Simulation summary

## Sr2RuGa in R3m, at 4.5 GPa
GGA-PBEsol results
lowest q = 0 optical phonon frequency ν_opt (minus sign if imaginary): 87.83 cm-1

## Sr2AuO2Br in No. 166, in the unit cell of Ba2AuO2Br
GGA-PBEsol results
lowest q = 0 optical phonon frequency ν_opt (minus sign if imaginary): 41.35 cm-1
mean high-frequency relative permittivity: 3.661
n∞ (orientational average): 1.913
optical anisotropy Δn (ne − no): 0.033

## In2AlGaSe4 in I-42m
HSE06 hybrid DFT results
lowest q = 0 optical phonon frequency ν_opt (minus sign if imaginary): 30.68 cm-1

## ScRh2NiB (scandium rhodium nickel boride) in No. 123, (110) biaxial strain, ε∥ = +3%, ε⊥ = 0
HSE06 hybrid DFT results
lowest q = 0 optical phonon frequency ν_opt (minus sign if imaginary): 115.4 cm-1

## Mg2Y2HgAu3 intermetallic in No. 107
PET-MAD-S 1.6 (machine-learned potential) results
lowest q = 0 optical phonon frequency ν_opt (minus sign if imaginary): 29.78 cm-1

## TaVPt6 in Cmmm, +1.6% biaxial strain in the (001) plane
r2SCAN meta-GGA results
lowest q = 0 optical phonon frequency ν_opt (minus sign if imaginary): 50.92 cm-1

## MgZnPbSnS4 in No. 10, uniaxial [010] strain of +2.4%
CHGNet 0.3.0 (machine-learned potential) results
lowest q = 0 optical phonon frequency ν_opt (minus sign if imaginary): -64.32 cm-1

## Sr2BN2H in No. 166
PET-MAD-S 1.6 (machine-learned potential) results
lowest q = 0 optical phonon frequency ν_opt (minus sign if imaginary): 50.24 cm-1